Calculated properties

* Hf adatom on Ir(111): r2SCAN+rVV10 distance to the nearest Ir atom (at the easiest hop's saddle) 2.41 Å, height above the clean surface's outermost atom (at the easiest hop's saddle) 1.94 Å, Bader charge (at the easiest hop's saddle) 1.47 e, magnitude of its Hirshfeld spin moment (at the easiest hop's saddle) 0.00 μB